DFT results

Formula, Space group, Case, Method, Result
ZrSn3Se8, P2/m, "sheet, 1 layer", HISS, theoretical band gap 1.15 eV
CaFe2Ni3, P6/mmm, "neutral Ni vacancy, 36-atom cell, from the pure elements", r2SCAN, formation energy 1.94 eV